Simulation summary

[r2SCAN on HSE06 geometries] 4H-SiC in P63mc, no. 186, complex formed by a vanadium dopant on a Si site and a B dopant on a Si site, 4H polytype, charge -1, spin 1/2, on the hexagonal site of Si and the quasi-cubic site of Si, about C1 symmetry, nucleus: B with 4 C at 1.73 to 1.79 Å, part of the defect, 3.0 Å from the atom with the most spin: C_Q(¹¹B) = 0.27 MHz, local spin population from Voronoi analysis = 0.016 electrons
[r2SCAN on HSE06 geometries] h-BN in P63/mmc, no. 194, complex formed by a N vacancy and a C dopant on a B site, at the measured lattice, charge +1, spin 1/2, about C2v symmetry, nucleus: B with 3 N at 1.42 to 1.48 Å, 2.42 Å from the atom with the most spin, mean of 2 alike: C_Q(¹¹B) = 3.65 MHz, local spin population from Voronoi analysis = 0.027 electrons